Computed values

AM05 predicts that Hf4CrC2N3 [I4mm] (remark: not the ground state) has a net magnetization of 0.2 Bohr magnetons per atom.
WC gives HfMnRhCo [F-43m, #216] a net magnetization of 1.2 Bohr magnetons per atom.